[r2SCAN-D4//ωB97X-D3(BJ)] the gas-phase ligand exchange Nb((CH3)3CN)(N(CH3)2)3 + BH3 → NbH((CH3)3CN)(N(CH3)2)2 + BH2N(CH3)2 (remark: not checked against measurements): transition-state enthalpy at 298 K (relative to the separated reactants, singlet path, step 2 of 2) = -91.1 kJ/mol